First-principles data

| Crystal | Case | Method | Remark | Result |
|---|---|---|---|---|
| amorphous SnO2 containing an H_i defect | sample #6 (156 atoms), Fermi level at the CBM, relative to ½H2 | HISS | a learned potential made the glass; not checked against measurements | E_form (q = +1, most stable site) -1.74 eV; formation energy at the most stable site in charge state -1 (hydride only at charge -1) 0.02 eV; formation energy of a hydroxyl with two nearby trapped electrons at the most stable site in charge state -1 -1.20 eV |
| interstitial hydrogen in amorphous indium gallium zinc oxide (In:Ga:Zn = 5:1:6) | sample #3 (162 atoms), Fermi level at the CBM, relative to ½H2 | HSE06 hybrid DFT | a learned potential made the glass; not checked against measurements | formation energy at the most stable site in charge state -1 (hydride only at charge -1) 0.76 eV |
| interstitial hydrogen in amorphous indium aluminum zinc oxide (In:Al:Zn = 3:1:2) | sample #1 (154 atoms), Fermi level at the CBM, relative to ½H2 | HISS | a learned potential made the glass; not checked against measurements | E_form (q = +1, most stable site) -0.82 eV; formation energy at the most stable site in charge state -1 (hydride only at charge -1) 0.11 eV |
| interstitial hydrogen in amorphous indium gallium zinc oxide (In:Ga:Zn = 3:1:2) | sample #2 (168 atoms), Fermi level at the CBM, relative to ½H2 | HISS | a learned potential made the glass; not checked against measurements | E_form (q = +1, most stable site) -1.15 eV |
| H interstitial in an amorphous In-Si mixed oxide (In:Si = 5:1 by moles of metal) | sample #1 (155 atoms), Fermi level at the CBM, relative to ½H2 | DD-PBE0 | a learned potential made the glass; not checked against measurements | E_form (q = +1, most stable site) -0.86 eV; formation energy at the most stable site in charge state -1 (hydride only at charge -1) 0.13 eV |
| H interstitial in an amorphous In-Si mixed oxide (In:Si = 14:1 by moles of metal) | sample #5 (152 atoms), Fermi level at the CBM, relative to ½H2 | DD-PBE0 | a learned potential made the glass; not checked against measurements | E_form (q = +1, most stable site) -1.37 eV; formation energy at the most stable site in charge state -1 (hydride only at charge -1) 0.96 eV |
| H interstitial in an amorphous In-Sn mixed oxide (In:Sn = 5:1 by moles of metal) | sample #2 (155 atoms), Fermi level at the CBM, relative to ½H2 | HSE06 hybrid DFT | a learned potential made the glass; not checked against measurements; corrected for the glass's own relaxation | E_form (q = +1, most stable site) -1.86 eV |
| interstitial H in amorphous In-Hf-Zn oxide (In:Hf:Zn = 3:1:2) | 145-atom sample no. 4, Fermi level at the conduction band minimum, against ½H2 | DD-PBE0 | a learned potential made the glass; not checked against measurements | E_form (q = +1, most stable site) -0.47 eV; formation energy at the most stable site in charge state -1 (hydride only at charge -1) -0.09 eV |